Computed values

r2SCAN+rVV10 run on hydrogen-passivated silicon (001) 2×1 surface at +3.0% strain parallel to the surface, neutral Pb atom on Si's site, 2.51 nm² cell finished: mean bond distance from Pb in the top atomic layer to neighbouring host atoms = 2.67 Å, mean distance from Pb in the second atomic layer to its bonded host neighbours = 2.65 Å, average length of the Pb–host bonds in the third atomic layer, in the trough between dimer rows = 2.65 Å, mean Pb–host bond length at a layer-3 site under a dimer row = 2.61 Å, mean Pb–host bond length in the fourth atomic layer (between the dimer rows) = 2.63 Å, mean host–Pb bond length for substitutional Pb in the fourth atomic layer under a dimer row = 2.58 Å
DFT (r2SCAN) run on C54 TiSi2(001)/bcc Ta(110) coincidence interface with Ru at a substitutional Si site, substituting for Si 1.5 Å from the interface plane, one solute atom per 1.18 nm², matched at 6:15 surface cells, rotated by 10.7°, Ta strained by 1.6% and 0.2%, with a the shortest axis and c the longest (remark: not checked against measurements; an idealized interface, with no sites tried inside the Ta) finished: energy change on moving the solute from a substitutional site in bulk TiSi2 to the segregation site = -1.57 eV
optB88-vdW//rev-vdW-DF2 run on the reaction Ir(EtCp)(chd)* → Ir(cyclo[C(CHCH3)CHCHCHCH])(chd)* + H* on Ir(111) precovered with 3.7 NH per nm², 1.61 nm² cell, chd: 1,3-cyclohexadiene (remark: the same calculation in rev-vdW-DF2 missed its lab check on clean surfaces' barriers; the layer has a lower arrangement that the search missed; the search may have missed a lower arrangement of the layer; it binds differently on the clean surface) finished: transition-state destabilization relative to the clean surface, both energies referenced to the gas (positive = less stable) = 0.86 eV
r2SCAN+rVV10//rev-vdW-DF2 run on reaction Al(N(CH3)2)Cl2* → AlCl2* + N(CH3)2* on Al/Cu-terminated θ-CuAl2(101) (remark: this method puts whole depositions too far uphill) finished: surface reaction energy ΔE, each adsorbate in its own cell = 0.46 eV
rev-vdW-DF2 run on α-cristobalite SiO2(101) with 4.9 single silanols per nm², band of the symmetric Mo-Cl stretch of Cl bonded to Mo (one mode per cell) at the reacting site after the step O-MoCl4* + N2H4 → O-MoCl3(NHNH2)* + HCl (earlier: MoCl5 binds at O-H and loses Cl as HCl), 1.6 nm² cell (remark: the product may have lower forms) finished: average length of the stretching bonds = 2.282 Å
RPBE ΔSCF on r2SCAN+rVV10 geometries run on clean Mo(110) surface, N atom (bonded to 2 C and Si) of intact adsorbed SiH2(NMe2)2, coverage 0.89 per nm² (remark: not checked against measurements) finished: core-level N 1s binding-energy shift (relative to N bonded to 2 C and Si in gaseous SiH2(NMe2)2, after adding the adsorbate-free surface's work function) = -1.07 eV
DFT (r2SCAN) run on amorphous gallium zinc oxide with an atomic Ga:Zn ratio of 1:1, O atom (bonded to 2 Ga and 2 Zn; 3.91 Å from the defect) at interstitial H (charge -1; as a hydroxyl; nearest metals Zn at 2.3 Å, Zn at 2.5 Å, Zn at 2.6 Å, Zn at 2.6 Å and Ga at 2.8 Å) (remark: such values missed their lab check; a learned potential made the glass; metals trap two of the electrons) finished: ¹⁷O quadrupole coupling constant (C_Q) = 3.74 MHz, electric field gradient asymmetry parameter = 0.67
PBEsol + non-self-consistent spin-orbit coupling on rescaled r2SCAN geometries run on triniobium aluminide (Nb3Al) (space group Pm-3n, No. 223), freestanding NW (wire axis ∥ [111], D = 0.77 nm), 24 atoms per repeat, as Al6Nb18 (remark: functionals differ widely on its moments) finished: density of states at the Fermi level = 1.32 states/(eV atom)
LAK on r2SCAN geometries run on amorphous indium zinc oxide with an atomic In:Zn ratio of 1:3, O atom (bonded to 3 Zn; 3.11 Å from the defect) at an O vacancy (charge +2; the missing O was bonded to 2 In and 1 Zn; nearest metals In at 2.4 Å, In at 2.4 Å, Zn at 2.7 Å, Zn at 3.0 Å and Zn at 3.4 Å) (remark: such values missed their lab check; a learned potential made the glass) finished: ¹⁷O quadrupole coupling constant (C_Q) = 4.28 MHz
RPBE//rev-vdW-DF2 run on reaction Hf(N(CH3)2)3(NH3)(Cp)* → Hf(N(CH3)2)3(Cp)* + NH3* on Hf/N-terminated HfN(100) finished: activation barrier relative to the adsorbed reactant = 0.27 eV
rev-vdW-DF2 run on bare wurtzite ZnO(10-10), ordered monolayer of the sulfonic acid C10H5F17O3S (R-SO3H → RSO3* + H*, R = 1H,1H,2H,2H-perfluorodecyl, H* on a surface anion) (remark: not checked against measurements; a small difference, which magnifies errors) finished: reaction energy per additional molecule as coverage goes from 1.99 to 2.39 nm⁻² (negative if favourable) = -3.0 eV, reaction energy per additional molecule as coverage goes from 2.39 to 2.98 nm⁻² (negative if favourable) = -3.9 eV
DD-RSH-CAM run on MgZn7Se8 (space group F-43m), interstitial Pt, an ordered alloy (remark: a lower state may be missing; this method missed its lab check on levels) finished: emission bandwidth at 300 K for electron capture by a center of charge +1 = 0.30 eV